Simulation summary

According to PBEsol, tetragonal CoVB2 (No. 119) (under 7.5 GPa) has a density of states within about 0.2 eV of the Fermi level of 0.485 states/eV per atom.

At the r2SCAN level, Ge3Si (P3m1) (-0.75% biaxial strain in the (0001) plane) shows a calculated band gap of 0.52 eV.

According to PBEsol, trigonal Hf3SnPb2O9 (No. 164) has a volume of 14.0 Å³/atom.

According to MACE-MPA-0 (machine-learned potential), wurtzite-derived zinc silicon nitride (+0.8% isotropic strain within the (010) plane) has an energy relative to the unstrained cell of 1.552 meV/atom and a mean in-plane stress, positive in tension of 2.906 GPa.

At the PBEsol level, orthorhombic Ni5PtFe2 (No. 47) (-3.6% isotropic strain within the (100) plane) shows a magnetic moment of 1.16 μB/atom.

At the revPBE level, ScGaAlN3 (I4mm) (-2% biaxial strain in the (001) plane) shows a hole mass (harmonic mean over directions) of 0.314 m_e, an energy relative to the unstrained cell of 9.930 meV/atom and a mean in-plane stress, positive in tension of -7.791 GPa.

According to PBE, tetragonal La2PN (No. 123) (remark: without LO-TO splitting) has a highest zone-center phonon of 260 cm-1.

According to PBE+U, monoclinic GaMnSr2F9 (No. 4) has a volume of 14.8 Å³/atom.

At the PBE level, Hf4ZrC4O (R3m) (-0.8% uniaxial strain along [1-100]) shows a density of states within about 0.2 eV of the Fermi level of 0.280 states/eV per atom, an energy relative to the unstrained cell of 1.054 meV/atom and a uniaxial stress, positive in tension of -3.248 GPa.

At the revTPSS level, tetragonal VZrN2 (No. 123) shows a magnetic moment of 0.36 μB/atom.

According to PBE, trigonal Al2Ga4N5P (No. 156) ((0001)-plane biaxial strain: +2.4%, cell clamped out of plane) has a density of states within about 0.4 eV of the Fermi level of 0.042 states/eV per atom, an energy relative to the unstrained cell of 15.31 meV/atom and a mean in-plane stress, positive in tension of 7.745 GPa.

At the TPSS level, monoclinic CoRu (No. 10) shows a magnetic moment of 0.51 μB/atom.